[HSE06] Mg₂P₂Se₆ (space group R-3), I atom occupying a Se lattice site (I_Se): (0/+1) thermodynamic transition level above the valence band edge = 1.61 eV, (0/+1) thermodynamic transition level below the conduction band edge = 1.39 eV, (-1/0) thermodynamic transition level above the valence band edge = 1.92 eV, (-1/0) thermodynamic transition level below the conduction band edge = 1.09 eV
[r2SCAN] corundum (alumina), F atom occupying an O lattice site (F_O): (-1/+1) thermodynamic transition level above the valence band edge = 6.78 eV
[r2SCAN+rVV10 with HSE06 band edges] AgBi2Se3Cl (space group P21/m), O on Cl's site: (-1/0) thermodynamic transition level above the valence band edge = 0.00 eV, (-1/0) thermodynamic transition level below the conduction band edge = 1.10 eV
[HSE06] Y2ScInS6 (space group R3), Sm on Y's site, site 3a at 0 0 0.5 (remark: 4f levels left out): (0/+2) thermodynamic transition level above the valence band edge = 0.42 eV, (0/+2) thermodynamic transition level below the conduction band edge = 2.23 eV
[r2SCAN+rVV10 with HSE06 band edges] rhombohedral Bi2Te3 (space group R-3m), Pb on Bi's site: (-1/0) thermodynamic transition level above the valence band edge = 0.00 eV, (-1/0) thermodynamic transition level below the conduction band edge = 0.85 eV
[r2SCAN+rVV10 with HSE06 band edges] KLaTe2 (space group R-3m), I on Te's site: (0/+1) thermodynamic transition level above the valence band edge = 2.14 eV, (0/+1) thermodynamic transition level below the conduction band edge = 0.06 eV
[r2SCAN] beta-Ga2O3 (space group C2/m), Ca on Ga's site next to Fe on Ga's site: (0/+1) thermodynamic transition level above the valence band edge = 0.53 eV, (-1/0) thermodynamic transition level above the valence band edge = 1.11 eV
[r2SCAN+rVV10 with HSE06 band edges] wurtz-kesterite SnCdAg₂S₄, Sb atom occupying a Sn lattice site (Sb_Sn) (remark: further charges may be stable): (-1/+1) thermodynamic transition level above the valence band edge = 1.05 eV, (-1/+1) thermodynamic transition level below the conduction band edge = 0.53 eV
[r2SCAN+rVV10 with HSE06 band edges] wurtzite InAs (space group P63mc), C on As's site: (-1/0) thermodynamic transition level above the valence band edge = 0.04 eV, (-1/0) thermodynamic transition level below the conduction band edge = 0.43 eV
[r2SCAN+rVV10 with HSE06 band edges] HgMg₃Se₄ (space group Pmn2₁), vanadium atom occupying a Mg lattice site, 4b (0.25, 0.33, 0.5): (+1/+2) thermodynamic transition level above the valence band edge = 0.38 eV, (+1/+2) thermodynamic transition level below the conduction band edge = 2.19 eV, (0/+1) thermodynamic transition level above the valence band edge = 1.84 eV, (0/+1) thermodynamic transition level below the conduction band edge = 0.72 eV
[r2SCAN with HSE06 band edges] GaZn₂AgO₄ (space group I-42m), Ag on the Zn site (Ag_Zn): (-1/0) thermodynamic transition level above the valence band edge = 1.27 eV, (-1/0) thermodynamic transition level below the conduction band edge = 0.37 eV
[DD-RSH-CAM] In3AlAs4 (space group P-43m), Sn on In's site (remark: further charges may be stable): (0/+1) thermodynamic transition level above the valence band edge = 1.14 eV, (0/+1) thermodynamic transition level below the conduction band edge = 0.00 eV
[r2SCAN with HSE06 band edges] HP2-silicon disulfide, H interstitial (Hᵢ): (-1/+1) thermodynamic transition level above the valence band edge = 2.34 eV, (-1/+1) thermodynamic transition level below the conduction band edge = 1.52 eV
[r2SCAN with HSE06 band edges] cubic boron arsenide (space group F-43m), Ge atom occupying a B lattice site (Ge_B) (remark: further charges may be stable): (0/+1) thermodynamic transition level above the valence band edge = 1.79 eV, (0/+1) thermodynamic transition level below the conduction band edge = 0.04 eV
[r2SCAN with HSE06 band edges] cubic silver oxide, O self-interstitial (Oᵢ): (0/+1) thermodynamic transition level above the valence band edge = 0.36 eV, (0/+1) thermodynamic transition level below the conduction band edge = 0.78 eV, (-1/0) thermodynamic transition level above the valence band edge = 1.12 eV, (-1/0) thermodynamic transition level below the conduction band edge = 0.02 eV
[r2SCAN] C (space group Fd-3m), Be on C's site next to S on C's site (remark: at or just beyond a band edge in HSE06): (0/+1) thermodynamic transition level above the valence band edge = -0.27 eV